Calculated properties

compound; symmetry; measured; method; remark; result
monoclinic H2 Rb2 Se1 Te1; Pm; -; r²SCAN+rVV10; -; "density 3.88 g/cm³; energy above competing phases 30 meV/atom; cohesive energy 2.66 eV/atom"
tetragonal Ca1 N1 Pt1; P4/mmm; -; r²SCAN+rVV10; -; "density 8.46 g/cm³; energy above competing phases 15 meV/atom; cohesive energy 5.22 eV/atom; states at Fermi level 0.32 per eV per atom"
orthorhombic Br1 N1 O2; Pmmn; -; HSE; -; computed least direct gap 3.73 eV
orthorhombic As12 Re1 Sn2 Tc5; Fmm2; -; HSE; -; computed band gap 1.11 eV
LuSe3; P4/nmm; -; r²SCAN+rVV10; -; volume 22.8 Å³/atom
Heusler Cu2ZrAl; Fm-3m; -; GGA-PBEsol; -; phonon-limited resistivity at 300 K 17.4 μΩ cm
NaNbTe2; P-6m2; -; an independent-particle absorption spectrum (r²SCAN+rVV10, shifted to G0W0's gap); on G0W0's gap; "birefringence at 1064 nm 1.833; refractive index at 1064 nm 4.64"
HgCdPCl; C2/m; -; r²SCAN+rVV10; -; net magnetic moment 0.00 μB/atom
rhombohedral In4 Li1 Pt4; R-3m; -; r²SCAN; -; formation energy -0.60 eV/atom
tetragonal As2 B1 Tl1; I-42d; -; r²SCAN; -; volume 20.4 Å³/atom
chalcopyrite cadmium germanium diarsenide; -; band gap = 0.54 eV (298 K); HSE; -; computed least direct gap 0.44 eV
tetragonal Co1 La1 Si3; I4mm; -; phonons alone in r²SCAN, at 300 K; -; mean free path of electrons at 300 K in r2SCAN 7.0 nm